Simulation summary

Q: What does LDA give for trigonal Ca$_{2}$BiI (calcium bismuth iodide) (P3m1, #156) (remark: without LO-TO splitting)?
A: The highest zone-center phonon frequency is 215 cm-1.

Task: estimate the PBEsol result for NaZr2Cl6 (P-31m).
Answer: density of states within about 0.2 eV of the Fermi level 0.900 states/eV per atom